Calculations on the reactant complex of the gas-phase protolysis BCl3 + (CH3)2NNH2 → BCl2NHN(CH3)2 + HCl (singlet) with ωB97X-D3(BJ) yield a B-Cl bond length (bond that breaks during the reaction) of 1.84 Å, a B-Cl Mayer bond order (bond broken by the reaction) of 1.10, a H-N bond length (bond that breaks during the reaction) of 1.02 Å, a H-N Mayer bond order (bond broken by the reaction) of 0.96, a B-N internuclear distance for the bond formed in going from reactants to products of 1.66 Å and a B-N MBO (bond formed on reaction) of 0.79.

With ωB97X-D3(BJ), we obtain for gas-phase ligand exchange between BBr3 and AlCl3 to form BBr2Cl and AlBrCl2 a d(B–Cl) of the new bond in the first product of 1.73 Å, a Mayer bond order (MBO) of the newly formed B–Cl bond in the first product of 1.36, a q_B (Hirshfeld, product 1) of 0.11 e, a distance between the newly bonded Al and Br atoms in the second product of 2.22 Å, a second-product Mayer bond order for the newly created Al–Br bond of 1.27 and an Al Hirshfeld charge (product 2) of 0.51 e.

With ωB97X-D3(BJ), we obtain for the TS of the ligand exchange BCl3(g) + Al(C2H5)3(g) → BCl2CH2CH3(g) + Al(C2H5)2Cl(g) (reaction path with 2S+1 = 1) a d(B–Cl) of the breaking bond of 1.81 Å, a Mayer bond order for the B-Cl bond being cleaved of 1.06, a d(Al–C) of the breaking bond of 2.00 Å, a Mayer bond order for the Al-C bond being cleaved of 0.89, a forming B–C bond length of 2.57 Å and a Mayer bond order of the developing boron–carbon bond of 0.17.

With ωB97X-D3(BJ), we obtain for gaseous BCl2(OH2)⁺ (singlet, cation of: aquadichloroboron) a B–Cl interatomic distance (central atom to ligand) of 1.693 Å, a B–O interatomic distance of 1.486 Å, a Cl–B–Cl valence angle of 132 deg and a bond angle ∠(Cl–B–O) of 114 deg.

Calculations on the reactant complex (RC) for the ligand-exchange reaction MoOCl3 + BH3 → MoH(O)Cl2 + BH2Cl in the gas phase (total electron spin 1/2) with ωB97X-D3(BJ) yield a B-Cl internuclear distance for the bond formed in going from reactants to products of 3.62 Å and a B-Cl MBO (bond formed on reaction) of 0.00.

With ωB97X-D3(BJ), we obtain for the TS of the ligand exchange BCl3(g) + SiH4(g) → BHCl2(g) + SiH3Cl(g) (reaction path with 2S+1 = 1) a d(B–Cl) of the breaking bond of 1.92 Å, a Mayer bond order for the B-Cl bond being cleaved of 0.85, a d(Si–H) of the breaking bond of 1.76 Å, a Mayer bond order for the Si-H bond being cleaved of 0.38, a forming B–H bond length of 1.27 Å and a Mayer bond order of the developing boron–hydrogen bond of 0.57.

With ωB97X-D3(BJ), we obtain for the transition state of the gas-phase addition MoO2Br2 + BCl3 → MoO(BCl2O)Br2Cl (singlet path) a d(B–Cl) of the breaking bond of 1.85 Å, a Mayer bond order for the B-Cl bond being cleaved of 1.05, a forming Mo–Cl bond length of 3.24 Å, a Mayer bond order of the developing molybdenum–chlorine bond of 0.20, a forming B–O bond length of 1.61 Å and a Mayer bond order of the developing boron–oxygen bond of 0.62.

Calculations on an intermediate in the gas-phase formation of CrH(O)2Cl and BH2Cl from CrO2Cl2 and BH3 via ligand exchange (2S+1 = 1, both reactant-side and product-side bonds present) with ωB97X-D3(BJ) yield a B-Cl internuclear distance for the bond formed in going from reactants to products of 1.88 Å and a B-Cl MBO (bond formed on reaction) of 0.80.

With ωB97X-D3(BJ), we obtain for gaseous BCl2(OPh) (name: dichloro(phenoxy)borane) a B–Cl interatomic distance (central atom to ligand) of 1.752 Å, a B–O interatomic distance of 1.344 Å, a Cl–B–Cl valence angle of 120 deg, a θ_min(Cl–B–O) of 118 deg and a maximum Cl-B-O angle of 122 deg.

Calculations on gaseous BCl3(PH3) (name: trichloro(phosphine)boron) with ωB97X-D3(BJ) yield a B–Cl interatomic distance (central atom to ligand) of 1.825 Å, a B–P interatomic distance of 1.980 Å, a Cl–B–Cl valence angle of 114 deg and a bond angle ∠(Cl–B–P) of 104 deg.

With ωB97X-D3(BJ), we obtain for an intermediate in the gas-phase formation of WHCl5 and BH2Cl from WCl6 and BH3 via ligand exchange (2S+1 = 1, both reactant-side and product-side bonds present) a B-Cl internuclear distance for the bond formed in going from reactants to products of 1.85 Å and a B-Cl MBO (bond formed on reaction) of 0.89.

Calculations on gaseous BCl2(NMe2) with PBE0-D3(BJ) yield a B-Cl bond length (central atom to ligand) of 1.769 Å, a B-N bond length (central atom to ligand) of 1.387 Å, an IAO atomic charge at the B centre of 0.22 e and a central-atom B charge from Bader charge analysis of 2.11 e.